- Hf4Se7Te [P3m1], ε_biax = -3% in the (0001) plane: TPSS average DOS within approximately ±0.4 eV of the Fermi level 0.169 states/eV per atom